Simulation summary

| formula | case | functional | remark | electron energy at which the ionization cross section peaks [eV] |
|---|---|---|---|---|
| gaseous GaCl(NH3) | name: amminechlorogallium | binary-encounter-Bethe (BEB) theory on G0W0 levels//ωB97X-D3(BJ) | not checked against measurements | 68 |
| gaseous CHI3 | name: triiodomethane | binary-encounter-Bethe (BEB) theory on G0W0 levels//ωB97X-D3(BJ) | not checked against measurements | 54 |
| gaseous SbClBr2 | name: dibromochloroantimony | binary-encounter-Bethe (BEB) theory on G0W0 levels//ωB97X-D3(BJ) | not checked against measurements | 60 |
| gaseous BMe2(acac) | name: (acetylacetonato)dimethylborane | binary-encounter-Bethe (BEB) theory on Hartree-Fock orbitals with an ωB97M-V threshold | not checked against measurements | 80 |
| gaseous Sn(SH)3 | name: tris(sulfanyl)tin | binary-encounter-Bethe (BEB) theory on G0W0 levels//ωB97X-D3(BJ) | not checked against measurements | 57 |
| gaseous SiCl2(NH2)2 | name: diaminodichlorosilane | binary-encounter-Bethe (BEB) theory on G0W0 levels//ωB97X-D3(BJ) | not checked against measurements | 72 |
| gaseous InO | name: indium monoxide | binary-encounter-Bethe (BEB) theory on G0W0 levels//ωB97X-D3(BJ) | not checked against measurements | 86 |
| gaseous BCl2(dmae) | name: dichloro(2-dimethylaminoethoxy)borane | binary-encounter-Bethe (BEB) theory on G0W0 levels//ωB97X-D3(BJ) | not checked against measurements | 75 |
| gaseous SbHCl | name: chlorohydridoantimony | binary-encounter-Bethe (BEB) theory on G0W0 levels//ωB97X-D3(BJ) | not checked against measurements | 58 |
| gaseous AlMe2I | name: iododimethylaluminium | binary-encounter-Bethe (BEB) theory on G0W0 levels//ωB97X-D3(BJ) | not checked against measurements | 60 |
| gaseous BH2(NCO) | name: (isocyanato)borane | binary-encounter-Bethe (BEB) theory on G0W0 levels//ωB97X-D3(BJ) | not checked against measurements | 84 |
| gaseous GeCl2(NMe2)2 | name: dichlorobis(dimethylamino)germane | binary-encounter-Bethe (BEB) theory on G0W0 levels//ωB97X-D3(BJ) | not checked against measurements | 72 |
| gaseous TeCl(NHtBu) | name: (tert-butylamido)chlorotellurium | binary-encounter-Bethe (BEB) theory on G0W0 levels//ωB97X-D3(BJ) | not checked against measurements | 67 |
| gaseous BBr3(PMe3) | name: tribromo(trimethylphosphine)boron | binary-encounter-Bethe (BEB) theory on G0W0 levels//ωB97X-D3(BJ) | not checked against measurements | 63 |
| gaseous BMe(OMe) | name: methoxo(methyl)boron | binary-encounter-Bethe (BEB) theory on G0W0 levels//ωB97X-D3(BJ) | not checked against measurements | 76 |
| gaseous GeMe2(NMe2) | name: (dimethylamido)dimethylgermanium | binary-encounter-Bethe (BEB) theory on G0W0 levels//ωB97X-D3(BJ) | not checked against measurements | 68 |
| gaseous SiHF2Cl | name: chlorodifluorosilane | binary-encounter-Bethe (BEB) theory on G0W0 levels//ωB97X-D3(BJ) | not checked against measurements | 89 |
| gaseous AlCl(SMe) | name: chloro(methanethiolato)aluminium | binary-encounter-Bethe (BEB) theory on G0W0 levels//ωB97X-D3(BJ) | not checked against measurements | 62 |
| gaseous AsOI2 | name: diiodooxoarsenic | binary-encounter-Bethe (BEB) theory on G0W0 levels//ωB97X-D3(BJ) | not checked against measurements | 60 |
| gaseous InCl2(NH2) | name: amidodichloroindium | binary-encounter-Bethe (BEB) theory on G0W0 levels//ωB97X-D3(BJ) | not checked against measurements | 74 |
| gaseous SiF(NH3) | name: amminefluorosilicon | binary-encounter-Bethe (BEB) theory on G0W0 levels//ωB97X-D3(BJ) | not checked against measurements | 68 |
| gaseous AsEt2 | name: diethylarsenic | binary-encounter-Bethe (BEB) theory on G0W0 levels//ωB97X-D3(BJ) | not checked against measurements | 66 |
| gaseous GeF(OH) | name: fluoro(hydroxo)germanium | binary-encounter-Bethe (BEB) theory on G0W0 levels//ωB97X-D3(BJ) | not checked against measurements | 88 |
| gaseous Mg(NH2)(OiPr) | name: amido(isopropoxo)magnesium | binary-encounter-Bethe (BEB) theory on G0W0 levels//ωB97X-D3(BJ) | not checked against measurements | 72 |